First-principles data

r²SCAN run on Rb2NaP (P63/mmc) finished: a = 5.302 Å, c-axis length = 11.13 Å
vdW-DF3-opt2 run on Hf3ZrSb2As2 (P3m1) finished: N(E) within ~0.4 eV of EF = 0.305 states/eV per atom
HSE run on Fe2Ge8As3P5 (P1) (remark: doubtful) finished: extinction coefficient k at 589 nm = 0.006
r2SCAN-L run on ScRu6P4 (P-6m2), neutral hydrogen interstitial defect, 33-atom cell finished: N(E) within ~0.4 eV of EF = 0.433 states/eV per atom